Calculated properties

formula & space group & system & theory & remark & net magnetization [μ_B/atom] \\
\hline
Co₃Cu & P6̄m2, no. 187 & - & DFT (r2SCAN) & - & 1.32 \\
Mg₂RuFeO₆ & R3, no. 146 & R3 ordering, 100% unlike pairs & rVV10 & doubtful: the result may owe much to the strain of another method's geometry & 0.26 \\
Fe₅Al₃ & Cmmm, no. 65 & uniaxial [001] strain of -1.5% & DFT (LDA) & - & 0.39 \\
Ca₂VO₄ & I4/mmm, no. 139 & - & optB86b-vdW & - & 0.11 \\
FeCo₇ & Fmmm, no. 69 & - & rMS-RPBEl & - & 1.87 \\
CoNi₂In & I4̄m2, no. 119 & - & DFT (LDA) & - & 0.45 \\
VCuZn₂ & P4/mmm, no. 123 & - & DFT (r2SCAN) & not the ground state & 0.50 \\
SrCoPdO₆ & P3̄1m, no. 162 & uniaxial [0001] strain of +2% & HSEsol & doubtful & 0.11 \\